Computed values

With r²SCAN, we obtain for Pb substituting for Hf in HfTi4NbN6 (P4mm) (1 in 4) (remark: doubtful) a substitution energy of 6.79 eV.

Calculations on BaSrUNiO₆ (F4̄3m) with HSE06 yield a bulk modulus of 128 GPa.